r²SCAN+SOC gives theta-Al2Cu (space group I4/mcm) an electronic DOS in a window of about ±0.4 eV centered on the Fermi energy of 0.319 states/eV per atom.
PBEsol predicts that the (001) surface of SrAuP (space group P213) (13.1 Å film) (remark: doubtful: the gap is so narrow that the bands may be crossed or inverted) has a calculated band gap Eg of 0.08 eV.
PBEsol gives CoAu5In4 (space group Cm) a ΔEf of -0.09 eV atom⁻¹.
r2SCAN gives Ti substituting for Sc (next to 6 Cl) in Sc7BCl12 (space group R-3) (1 in 14) (remark: doubtful: the cells may be in different spin or electronic states, so their differences needn't come from the stated change) an energy of substitution of 0.98 eV.
rVV10 predicts that a sheet of niobium tetrafluoride (NbF4) (space group I4/mmm) (1-layer slab) (remark: doubtful: the average over energy may be far from the value at the Fermi level itself, and can even change the other way) has an electronic DOS in a window of about ±0.2 eV centered on the Fermi energy of 0.389 states/eV per atom.
r²SCAN+rVV10 predicts that Ba4Te2PS7 (space group P1) (two dopants in close proximity) (remark: doubtful: the reference from which the result counts may be unsound) has a pair binding energy (negative = bound) of -3.907 eV.
r2SCAN gives a (001) film of ScZnIn2 (~7 Å thick ({0001} of the parent hexagonal lattice), outermost In replaced by Ga) a workfunction of 3.84 eV.
HSE06 gives MgRh4Al3 (space group P4/mmm) an electronic DOS in a window of about ±0.4 eV centered on the Fermi energy of 0.139 states/eV per atom.
PBEsol+SOC gives the (100) surface of MoCr3Rh4 (space group I4/mmm) (3.7 Å film) (remark: not the ground state; doubtful) a workfunction of 4.78 eV.
HSE06 predicts that substitutional lithium on the copper site (Li_{Cu}) in Mo6IrCu (space group Pm-3) (1 of 4 replaced) has an electronic DOS in a window of about ±0.4 eV centered on the Fermi energy of 0.816 states/eV per atom.
PBEsol+SOC predicts that a (100) film of NbPt (thickness of about 9 Å, with substitution of the outermost Nb by V) has a workfunction of 4.74 eV.
HISS gives CsCl-type TmAu a calculated band gap Eg of 0.00 eV.